Computed values

r²SCAN+U+rVV10 run on CrF3·9H2O (space group R3) finished: hole mass (in the ab plane) = 50 m_e
r²SCAN+rVV10 run on BaGdCuSe3 (space group Cmcm) finished: elastic constant (C11) = 109 GPa, elastic constant (C12) = 37.0 GPa, elastic constant (C13) = 21.3 GPa, elastic constant (C22) = 73.9 GPa, elastic constant (C23) = 32.1 GPa, elastic constant (C33) = 107 GPa
DFT-r2SCAN run on Y3AuSn3 (space group C2/m) finished: states at the Fermi level per eV per atom of its element (Y 4d) = 0.67, states at the Fermi level per eV per atom of its element (Au 5d) = 0.083, states at the Fermi level per eV per atom of its element (Sn 5s) = 0.015, states at the Fermi level per eV per atom of its element (Sn 5p) = 0.23
DFT-r2SCAN run on V5MoGe2 (space group P-4m2) finished: quadrupole coupling size (Ge) = 3.93 MHz, highest NQR line (Ge) = 0.639 MHz
DFT-r2SCAN run on Ba3Zn4Sn2 (space group C2/m) finished: bulk modulus = 36 GPa
r²SCAN+rVV10 run on La6AsTe5 (space group C2/m) (remark: metallic, and in good metals electrons carry most of the heat) finished: bulk over shear modulus = 2.07, longitudinal sound speed = 3.93 km/s, transverse sound speed = 2.13 km/s, mean sound speed = 2.38 km/s, Debye temperature = 221 K, minimum lattice thermal conductivity = 0.44 W/(m K)
r²SCAN+rVV10 run on C14H11GdN2O11 (space group P-1) finished: bulk modulus = 32 GPa
DFT-r2SCAN run on TiCrAg (space group P4/nmm) finished: plasma frequency = 2.56 eV, rms Fermi velocity = 3.78 ×10⁵ m/s, resistivity times mean free path = 33.2 ×10⁻¹⁶ Ω m², lowest plasma frequency = 1.45 eV, highest plasma frequency = 2.97 eV, resistivity times mean free path along best axis = 27.1 ×10⁻¹⁶ Ω m²
DFT-r2SCAN run on LaCuSn (space group P63/mmc) finished: electrons per atom (filled shells, Sn 5s) = 1.4, band centre from the Fermi level (filled shells, Sn 5s) = -7.57 eV, electrons per atom (filled shells, Sn 5p) = 3.3, band centre from the Fermi level (filled shells, Sn 5p) = -2.07 eV
r²SCAN shifted to the HSE06 gap run on KLiPaS3 (space group Cmcm) finished: refractive index at long wavelengths = 2.09, electronic permittivity = 4.35, refractive index at 589 nm = 2.17, birefringence at long wavelengths = 0.176, birefringence at 589 nm = 0.210, onset of direct absorption at 1 per μm = 2.44 eV
DFT-r2SCAN run on Ti2Pt8Ge (space group Immm) finished: unscreened plasma energy of free electrons = 2.13 eV, least unscreened plasma energy over polarisations = 1.89 eV, lowest plasmon = 23.36 eV, sunlight absorbed by an opaque piece = 41 %, daylight through a 10 nm film = 12 %, width of hyperbolic range = 0.00 eV
DFT-r2SCAN run on CuZn3Se4 (space group P-43m) finished: bulk modulus = 66 GPa